Computed values

Beryllium substituting for gallium adjacent to fluorine substituting for nitrogen in wurtzite GaN (P6₃mc, no. 186) (charge +1, Cs symmetry, atom: the defect's F, with 3 Ga and 1 Be as neighbours) was studied in DFT (r2SCAN), where its single-atom spring constant k_max along the stiffest direction with all other atoms clamped equals 5.35 eV/Å², its second-largest eigenvalue of the single-atom Hessian (all other atoms frozen) equals 4.87 eV/Å² and its self-force constant along the softest principal axis with the rest of the lattice frozen equals 3.43 eV/Å².